* thermal ALD of Ni2Si on Ni-terminated δ-Ni2Si(100) (axes b < a < c) from Ni(iPr-dad)2, then SiH2I2, doses: 10 Pa for 2 s then 100 Pa for 10 s, with 5 s purges, iPr-dad: 1,4-diisopropyl-1,4-diazabutadiene: a mean-field microkinetic model on RPBE//rev-vdW-DF2 (worse than guessing on published processes) (remark: this model missed its lab check; growth from the precursor alone may be false; the model has no sink for the precursor's carbon, so any that stays limits growth; some by-products' volatility is assumed; saturation is unsure, as dense layers rebuild the surface; no growth of Ni2Si; that may be false, as this functional puts deposition too far uphill) net Ni GPC at 400 °C 0.00 atoms/nm², net Si GPC at 400 °C 0.00 atoms/nm²
* thermal ALD of NiSi on Ni/Si-terminated NiSi(111) from Ni(tmeda)Cl2, then Si3H8, doses: 10 Pa for 2 s then 100 Pa for 10 s, with 5 s purges, tmeda: tetramethylethylenediamine: a mean-field microkinetic model on RPBE//rev-vdW-DF2 (worse than guessing on published processes) (remark: this model missed its lab check; growth from the precursor alone may be false; the model has no sink for the precursor's carbon, so any that stays limits growth; some by-products' volatility is assumed; the precursor may be bound too weakly, as this method favours another spin; no growth of NiSi; that may be false, as this functional puts deposition too far uphill) net Ni GPC at 100 °C 0.029 atoms/nm², net Si GPC at 100 °C 0.014 atoms/nm²
* thermal ALD of NiSi2 on Si-terminated NiSi2(111) from NiCp(NO), then SiH4, doses: 10 Pa for 2 s then 100 Pa for 10 s, with 5 s purges: a mean-field microkinetic model on rev-vdW-DF2 (worse than guessing on published processes) (remark: this model missed its lab check; growth from the precursor alone may be false; the model has no sink for the precursor's carbon, so any that stays limits growth; saturation is unsure, as dense layers rebuild the surface; no growth of NiSi2, with solid Si3N4 favoured; that may be false, as this functional puts deposition too far uphill; not yet steady) net Ni GPC at 200 °C 0.025 atoms/nm², net Si GPC at 200 °C 0.061 atoms/nm²